DFT results

Q: What does r²SCAN+rVV10 give for cubic BaGe₂S₅ (Fd3̄m, cubic) (remark: has imaginary modes)?
A: The largest imaginary phonon frequency is -27 1/cm and the phonon cut-off frequency ν_max is 467 1/cm.

Q: What does r2SCAN meta-GGA give for tetragonal MgNb₂O₆ (P4₂/mnm, tetragonal) (remark: has imaginary modes)?
A: The largest imaginary phonon frequency is -112 1/cm and the phonon cut-off frequency ν_max is 864 1/cm.

Task: estimate the r²SCAN+rVV10 result for tetragonal Sr₈P₅F (I4̄, tetragonal) (remark: has imaginary modes).
Answer: largest imaginary phonon frequency -90 1/cm, phonon cut-off frequency ν_max 301 1/cm and highest LO phonon frequency at Γ 301 1/cm

Task: estimate the r²SCAN+rVV10 result for orthorhombic Y(NH₃)(BH₄)₃ (Cmc2₁, orthorhombic) (remark: has imaginary modes).
Answer: largest imaginary phonon frequency -77 1/cm, phonon cut-off frequency ν_max 3531 1/cm and highest LO phonon frequency at Γ 3531 1/cm

Task: estimate the r2SCAN meta-GGA result for cubic InMo₄S₈ (F4̄3m, cubic) (remark: has imaginary modes).
Answer: largest imaginary phonon frequency -159 1/cm

Task: estimate the r2SCAN meta-GGA result for hexagonal Ag₃ScF₆ (P6₃22, hexagonal) (remark: has imaginary modes).
Answer: largest imaginary phonon frequency -20 1/cm and phonon cut-off frequency ν_max 575 1/cm

Q: What does r2SCAN meta-GGA give for tetragonal Sr₃SiO₅ (I4/mcm, tetragonal) (remark: has imaginary modes)?
A: The largest imaginary phonon frequency is -89 1/cm, the phonon cut-off frequency ν_max is 1007 1/cm and the highest LO phonon frequency at Γ is 1005 1/cm.

Q: What does r²SCAN+rVV10 give for tetragonal CuC₈H₁₆S₄Br (I4, tetragonal) (remark: has imaginary modes)?
A: The largest imaginary phonon frequency is -62 1/cm and the phonon cut-off frequency ν_max is 3100 1/cm.

Task: estimate the r2SCAN meta-GGA result for hexagonal Mg₃Au (P6₃/mmc, hexagonal) (remark: has imaginary modes).
Answer: largest imaginary phonon frequency -78 1/cm and phonon cut-off frequency ν_max 325 1/cm

Q: What does r2SCAN meta-GGA give for Ce3Ga (Pm-3m) (remark: has imaginary modes)?
A: The largest imaginary phonon frequency is -26 1/cm and the phonon cut-off frequency ν_max is 131 1/cm.

Task: estimate the r²SCAN+U result for Sr4MnTaO8 (Cmmm) (remark: has imaginary modes).
Answer: largest imaginary phonon frequency -94 1/cm and phonon cut-off frequency ν_max 841 1/cm

Task: estimate the r²SCAN+U result for orthorhombic MnGa₂MoO₈ (Cmmm, orthorhombic) (remark: has imaginary modes).
Answer: largest imaginary phonon frequency -100 1/cm and phonon cut-off frequency ν_max 845 1/cm

Q: What does r2SCAN meta-GGA give for SrLuCuSe3 (Cmcm) (remark: has imaginary modes)?
A: The largest imaginary phonon frequency is -8 1/cm, the phonon cut-off frequency ν_max is 206 1/cm and the highest LO phonon frequency at Γ is 206 1/cm.

Q: What does r2SCAN meta-GGA give for monoclinic Ba₂NdBiO₆ (C2/m, monoclinic) (remark: has imaginary modes)?
A: The largest imaginary phonon frequency is -25 1/cm and the phonon cut-off frequency ν_max is 669 1/cm.

Task: estimate the r2SCAN meta-GGA result for orthorhombic CaC₂ (Immm, orthorhombic) (remark: has imaginary modes).
Answer: largest imaginary phonon frequency -39 1/cm and phonon cut-off frequency ν_max 1935 1/cm

Q: What does r²SCAN+rVV10 give for tetragonal CuRuO₄ (I4₁/a, tetragonal) (remark: has imaginary modes)?
A: The largest imaginary phonon frequency is -94 1/cm.

Q: What does r²SCAN+U give for Sr3MnSb2O9 (P-3m1) (remark: has imaginary modes)?
A: The largest imaginary phonon frequency is -154 1/cm.

Q: What does r2SCAN meta-GGA give for monoclinic SrCa₂MgF₈ (P2/m, monoclinic) (remark: has imaginary modes)?
A: The largest imaginary phonon frequency is -87 1/cm, the phonon cut-off frequency ν_max is 497 1/cm and the highest LO phonon frequency at Γ is 497 1/cm.

Q: What does r²SCAN+rVV10 give for orthorhombic GeO (Pbcm, orthorhombic) (remark: has imaginary modes)?
A: The largest imaginary phonon frequency is -260 1/cm, the phonon cut-off frequency ν_max is 672 1/cm and the highest LO phonon frequency at Γ is 671 1/cm.

Task: estimate the r2SCAN meta-GGA result for monoclinic SrLaReN₄ (P2₁/m, monoclinic) (remark: has imaginary modes).
Answer: largest imaginary phonon frequency -61 1/cm, phonon cut-off frequency ν_max 962 1/cm and highest LO phonon frequency at Γ 960 1/cm

Q: What does r2SCAN meta-GGA give for orthorhombic Cs₂LiCuH₄ (Fddd, orthorhombic) (remark: has imaginary modes)?
A: The largest imaginary phonon frequency is -21 1/cm and the phonon cut-off frequency ν_max is 1357 1/cm.

Task: estimate the r2SCAN meta-GGA result for monoclinic SnNbF₆ (C2/m, monoclinic) (remark: has imaginary modes).
Answer: largest imaginary phonon frequency -271 1/cm, phonon cut-off frequency ν_max 619 1/cm and highest LO phonon frequency at Γ 614 1/cm

Q: What does r²SCAN+U give for AgCoF4 (Cmmm) (remark: has imaginary modes)?
A: The largest imaginary phonon frequency is -20 1/cm, the phonon cut-off frequency ν_max is 598 1/cm and the highest LO phonon frequency at Γ is 591 1/cm.

Q: What does r2SCAN meta-GGA give for Rb2KHgF6 (P-1) (remark: has imaginary modes)?
A: The largest imaginary phonon frequency is -16 1/cm.